DFT results

[HSE06] Ag2 In1 Zr1 (space group Fm-3m, #225): N(E) within ~0.4 eV of E_F = 0.320 states/eV per atom
[r2SCAN] Ca1 Cu2 Na1 S4 Y1 (space group P-42m, #111): electron effective mass m* = 0.36 m₀
[PET-MAD-S 1.6 (machine-learned potential)] Al4 Cu5 (space group I4/mmm, #139): lowest zone-center optical phonon frequency (negative if imaginary) = 121.4 cm-1
[HSE06] Ca1 P2 Zr1, (11-20) thin film, ~9 Å thick, indexed on the ordered crystal's axes, outermost Ca replaced by Mg: calculated lowest direct band-gap energy E_dir = 0.220 eV